Computed values

r²SCAN+SOC gives positive charge carriers (holes) in WSe2 in P-6m2 (remark: The undoped crystal's own electrons and holes change the coefficient by 10 μV/K or more up to 10¹⁸ per cm³ at 900 K, and the second set's often at heavier doping and lower temperature too. Those values hang on the gap, and on giving electrons and holes the same relaxation time. r2SCAN usually makes a gap too narrow. HSE06 gives these bands a gap of 1.42 eV) a thermopower at 600 K for a doping level of 1e+18 cm⁻³ of 613 μV K⁻¹, a thermopower at 600 K for a doping level of 1e+19 cm⁻³ of 417 μV K⁻¹, a thermopower at 600 K for a doping level of 1e+20 cm⁻³ of 233 μV K⁻¹ and a thermopower at 600 K for a doping level of 1e+21 cm⁻³ of 76 μV K⁻¹.

r²SCAN+SOC predicts that electrons in Cu2BeSnSe4 in I-4 (remark: The undoped crystal's own electrons and holes change the coefficient by 10 μV/K or more up to 10¹⁸ per cm³ at 600 K and up to 10¹⁹ at 900 K, and the second set's often at heavier doping and lower temperature too. Those values hang on the gap, and on giving electrons and holes the same relaxation time. r2SCAN usually makes a gap too narrow. HSE06 gives these bands a gap of 1.12 eV) has a thermopower at 600 K for a doping level of 1e+18 cm⁻³ of -387 μV K⁻¹, a thermopower at 600 K for a doping level of 1e+19 cm⁻³ of -264 μV K⁻¹, a thermopower at 600 K for a doping level of 1e+20 cm⁻³ of -133 μV K⁻¹ and a thermopower at 600 K for a doping level of 1e+21 cm⁻³ of -48 μV K⁻¹.

HSE06+SOC predicts that electrons in the conduction band of La3PdGa5O14 in P321 (remark: The electrons are so heavy that they may hop rather than move in bands, which the calculation assumes) has a thermopower at 600 K for a doping level of 1e+18 cm⁻³ of -789 μV K⁻¹, a thermopower at 600 K for a doping level of 1e+19 cm⁻³ of -591 μV K⁻¹, a thermopower at 600 K for a doping level of 1e+20 cm⁻³ of -392 μV K⁻¹ and a thermopower at 600 K for a doping level of 1e+21 cm⁻³ of -192 μV K⁻¹.

r²SCAN+SOC predicts that positive charge carriers (holes) in CuAlTeSe in Cc has a thermopower at 600 K for a doping level of 1e+18 cm⁻³ of 592 μV K⁻¹, a thermopower at 600 K for a doping level of 1e+19 cm⁻³ of 397 μV K⁻¹, a thermopower at 600 K for a doping level of 1e+20 cm⁻³ of 227 μV K⁻¹ and a thermopower at 600 K for a doping level of 1e+21 cm⁻³ of 116 μV K⁻¹.

HSE06+SOC gives electrons in the conduction band of CsSi(P2O7)F in P2_1 a thermopower at 600 K for a doping level of 1e+18 cm⁻³ of -501 μV K⁻¹, a thermopower at 600 K for a doping level of 1e+19 cm⁻³ of -305 μV K⁻¹ and a thermopower at 600 K for a doping level of 1e+20 cm⁻³ of -129 μV K⁻¹.

r²SCAN+SOC gives electrons in CsYMo2O8 in P2/c a thermopower at 600 K for a doping level of 1e+18 cm⁻³ of -747 μV K⁻¹, a thermopower at 600 K for a doping level of 1e+19 cm⁻³ of -549 μV K⁻¹, a thermopower at 600 K for a doping level of 1e+20 cm⁻³ of -352 μV K⁻¹ and a thermopower at 600 K for a doping level of 1e+21 cm⁻³ of -164 μV K⁻¹.

r²SCAN+SOC gives positive charge carriers (holes) in Rb2LiDyBr6 in Fm-3m a thermopower at 600 K for a doping level of 1e+18 cm⁻³ of 737 μV K⁻¹, a thermopower at 600 K for a doping level of 1e+19 cm⁻³ of 538 μV K⁻¹, a thermopower at 600 K for a doping level of 1e+20 cm⁻³ of 342 μV K⁻¹ and a thermopower at 600 K for a doping level of 1e+21 cm⁻³ of 153 μV K⁻¹.

r²SCAN+SOC predicts that electrons in the conduction band of Na2PtF6 in P321 (remark: The electrons are so heavy that they may hop rather than move in bands, which the calculation assumes) has a thermopower at 600 K for a doping level of 1e+18 cm⁻³ of -880 μV K⁻¹, a thermopower at 600 K for a doping level of 1e+19 cm⁻³ of -681 μV K⁻¹, a thermopower at 600 K for a doping level of 1e+20 cm⁻³ of -482 μV K⁻¹ and a thermopower at 600 K for a doping level of 1e+21 cm⁻³ of -282 μV K⁻¹.

HSE06+SOC gives electrons in the conduction band of hexagonal Na3Bi in P6_3/mmc a thermopower at 600 K for a doping level of 1e+18 cm⁻³ of -53 μV K⁻¹, a thermopower at 600 K for a doping level of 1e+19 cm⁻³ of -86 μV K⁻¹ and a thermopower at 600 K for a doping level of 1e+20 cm⁻³ of -41 μV K⁻¹.

HSE06+SOC predicts that electrons in the conduction band of TiNb2O7 in Cm has a thermopower at 600 K for a doping level of 1e+18 cm⁻³ of -584 μV K⁻¹, a thermopower at 600 K for a doping level of 1e+19 cm⁻³ of -386 μV K⁻¹, a thermopower at 600 K for a doping level of 1e+20 cm⁻³ of -195 μV K⁻¹ and a thermopower at 600 K for a doping level of 1e+21 cm⁻³ of -31 μV K⁻¹.

HSE06+SOC gives electrons in Zn2InAsO6 in C2/c a thermopower at 600 K for a doping level of 1e+18 cm⁻³ of -411 μV K⁻¹, a thermopower at 600 K for a doping level of 1e+19 cm⁻³ of -220 μV K⁻¹ and a thermopower at 600 K for a doping level of 1e+20 cm⁻³ of -74 μV K⁻¹.

HSE06+SOC predicts that electrons in the conduction band of Ag2GeS3 in Cmc2_1 has a thermopower at 600 K for a doping level of 1e+18 cm⁻³ of -386 μV K⁻¹, a thermopower at 600 K for a doping level of 1e+19 cm⁻³ of -199 μV K⁻¹ and a thermopower at 600 K for a doping level of 1e+20 cm⁻³ of -66 μV K⁻¹.

HSE06+SOC predicts that electrons in the conduction band of CuAs3O8 in C2/m has a thermopower at 600 K for a doping level of 1e+18 cm⁻³ of -533 μV K⁻¹, a thermopower at 600 K for a doping level of 1e+19 cm⁻³ of -336 μV K⁻¹, a thermopower at 600 K for a doping level of 1e+20 cm⁻³ of -152 μV K⁻¹ and a thermopower at 600 K for a doping level of 1e+21 cm⁻³ of -38 μV K⁻¹.

HSE06+SOC predicts that positive charge carriers (holes) in BiCuSnS4 in Imma has a thermopower at 600 K for a doping level of 1e+18 cm⁻³ of -108 μV K⁻¹, a thermopower at 600 K for a doping level of 1e+19 cm⁻³ of 257 μV K⁻¹, a thermopower at 600 K for a doping level of 1e+20 cm⁻³ of 302 μV K⁻¹ and a thermopower at 600 K for a doping level of 1e+21 cm⁻³ of 118 μV K⁻¹.

r²SCAN+SOC predicts that positive charge carriers (holes) in La3SbO3 in C2/m (remark: The undoped crystal's own electrons and holes change the coefficient by 10 μV/K or more up to 10¹⁸ per cm³ at 900 K, and the second set's often at heavier doping and lower temperature too. Those values hang on the gap, and on giving electrons and holes the same relaxation time. r2SCAN usually makes a gap too narrow. HSE06 gives these bands a gap of 1.26 eV) has a thermopower at 600 K for a doping level of 1e+18 cm⁻³ of 644 μV K⁻¹, a thermopower at 600 K for a doping level of 1e+19 cm⁻³ of 446 μV K⁻¹, a thermopower at 600 K for a doping level of 1e+20 cm⁻³ of 253 μV K⁻¹ and a thermopower at 600 K for a doping level of 1e+21 cm⁻³ of 69 μV K⁻¹.

HSE06+SOC gives positive charge carriers (holes) in Cd(H2PO3)2·H2O in P-1 a thermopower at 600 K for a doping level of 1e+18 cm⁻³ of 780 μV K⁻¹, a thermopower at 600 K for a doping level of 1e+19 cm⁻³ of 581 μV K⁻¹, a thermopower at 600 K for a doping level of 1e+20 cm⁻³ of 383 μV K⁻¹ and a thermopower at 600 K for a doping level of 1e+21 cm⁻³ of 189 μV K⁻¹.

r²SCAN+SOC predicts that holes in 2H-MoS2 in P63/mmc (remark: The undoped crystal's own electrons and holes change the coefficient by 10 μV/K or more up to 10¹⁸ per cm³ at 900 K, and the second set's often at heavier doping and lower temperature too. Those values hang on the gap, and on giving electrons and holes the same relaxation time. r2SCAN usually makes a gap too narrow. HSE06 gives these bands a gap of 1.46 eV) has a thermopower at 600 K for a doping level of 1e+18 cm⁻³ of 546 μV K⁻¹, a thermopower at 600 K for a doping level of 1e+19 cm⁻³ of 349 μV K⁻¹, a thermopower at 600 K for a doping level of 1e+20 cm⁻³ of 168 μV K⁻¹ and a thermopower at 600 K for a doping level of 1e+21 cm⁻³ of 46 μV K⁻¹.

r²SCAN+SOC gives positive charge carriers (holes) in pyrochlore Cd2Ta2O7 a thermopower at 600 K for a doping level of 1e+18 cm⁻³ of 816 μV K⁻¹, a thermopower at 600 K for a doping level of 1e+19 cm⁻³ of 618 μV K⁻¹, a thermopower at 600 K for a doping level of 1e+20 cm⁻³ of 419 μV K⁻¹ and a thermopower at 600 K for a doping level of 1e+21 cm⁻³ of 219 μV K⁻¹.

HSE06+SOC predicts that holes in rock-salt PbTe in Fm-3m has a thermopower at 600 K for a doping level of 1e+18 cm⁻³ of 80 μV K⁻¹, a thermopower at 600 K for a doping level of 1e+19 cm⁻³ of 316 μV K⁻¹, a thermopower at 600 K for a doping level of 1e+20 cm⁻³ of 222 μV K⁻¹ and a thermopower at 600 K for a doping level of 1e+21 cm⁻³ of 96 μV K⁻¹.

HSE06+SOC gives positive charge carriers (holes) in MgSiO3 in Pbcn a thermopower at 600 K for a doping level of 1e+18 cm⁻³ of 756 μV K⁻¹, a thermopower at 600 K for a doping level of 1e+19 cm⁻³ of 558 μV K⁻¹, a thermopower at 600 K for a doping level of 1e+20 cm⁻³ of 359 μV K⁻¹ and a thermopower at 600 K for a doping level of 1e+21 cm⁻³ of 162 μV K⁻¹.

HSE06+SOC predicts that electrons in the conduction band of Hf2ZrGeO8 in I-42m has a thermopower at 600 K for a doping level of 1e+18 cm⁻³ of -793 μV K⁻¹, a thermopower at 600 K for a doping level of 1e+19 cm⁻³ of -595 μV K⁻¹, a thermopower at 600 K for a doping level of 1e+20 cm⁻³ of -397 μV K⁻¹ and a thermopower at 600 K for a doping level of 1e+21 cm⁻³ of -202 μV K⁻¹.

r²SCAN+SOC gives positive charge carriers (holes) in Rb2UO2Cl4·2H2O in P-1 (remark: The holes are so heavy that they may hop rather than move in bands, which the calculation assumes) a thermopower at 600 K for a doping level of 1e+18 cm⁻³ of 734 μV K⁻¹, a thermopower at 600 K for a doping level of 1e+19 cm⁻³ of 536 μV K⁻¹, a thermopower at 600 K for a doping level of 1e+20 cm⁻³ of 337 μV K⁻¹ and a thermopower at 600 K for a doping level of 1e+21 cm⁻³ of 133 μV K⁻¹.

r²SCAN+SOC gives positive charge carriers (holes) in La2Ti2O5S2 in I4/mmm (remark: The undoped crystal's own electrons and holes change the coefficient by 10 μV/K or more up to 10¹⁸ per cm³ at 900 K, and the second set's often at heavier doping and lower temperature too. Those values hang on the gap, and on giving electrons and holes the same relaxation time. r2SCAN usually makes a gap too narrow. HSE06 gives these bands a gap of 1.98 eV) a thermopower at 600 K for a doping level of 1e+18 cm⁻³ of 605 μV K⁻¹, a thermopower at 600 K for a doping level of 1e+19 cm⁻³ of 408 μV K⁻¹, a thermopower at 600 K for a doping level of 1e+20 cm⁻³ of 224 μV K⁻¹ and a thermopower at 600 K for a doping level of 1e+21 cm⁻³ of 114 μV K⁻¹.

r²SCAN+SOC gives positive charge carriers (holes) in 413 MAX phase AlTi4N3 (remark: The undoped crystal's own electrons and holes change the coefficient by 10 μV/K or more up to 10²¹ per cm³ at 300 K, up to 10²¹ at 600 K and up to 10²¹ at 900 K, and the second set's often at heavier doping and lower temperature too. Those values, of which some even have their sign reversed, hang on the overlap, and on giving electrons and holes the same relaxation time. r2SCAN can close a real gap. HSE06 gives these bands no gap) a thermopower at 600 K for a doping level of 1e+18 cm⁻³ of -30 μV K⁻¹, a thermopower at 600 K for a doping level of 1e+19 cm⁻³ of -30 μV K⁻¹, a thermopower at 600 K for a doping level of 1e+20 cm⁻³ of -27 μV K⁻¹ and a thermopower at 600 K for a doping level of 1e+21 cm⁻³ of -2 μV K⁻¹.